Calculated properties

With HSE06, we obtain for the N<sub>i</sub> defect in zinc-blende BN (charge +1, spin 1, about D2d symmetry, nucleus: B with 4 N at 1.56 to 1.59 Å, 3.85 Å from the atom with the most spin, mean of 4 alike) (remark: in a test radical the isotropic part was over 25% off the all-electron value) a boron-11 hyperfine tensor eigenvalue closest to zero of 0.35 MHz, an intermediate-magnitude principal value of the ¹¹B hyperfine tensor of -0.60 MHz, a ¹¹B hyperfine tensor eigenvalue of largest magnitude of -0.66 MHz and a core-polarization correction to the ¹¹B Fermi-contact hyperfine coupling of 0.00 MHz.
Calculations on a nearest-neighbor B<sub>Si</sub>–Ge<sub>Si</sub> pair in α-quartz O<sub>2</sub>Si (charge +1, spin 1, about C1 symmetry, nucleus: B with 4 O at 1.41 to 1.46 Å, part of the defect, 1.46 Å from the atom with the most spin) with HSE06 (remark: HSE06, which gave the structure, may spread the hole too far; in a test radical the isotropic part was over 25% off the all-electron value) yield a boron-11 hyperfine tensor eigenvalue closest to zero of -16.1 MHz, an intermediate-magnitude principal value of the ¹¹B hyperfine tensor of -19.0 MHz, a ¹¹B hyperfine tensor eigenvalue of largest magnitude of -20.2 MHz and a core-polarization correction to the ¹¹B Fermi-contact hyperfine coupling of 2.05 MHz.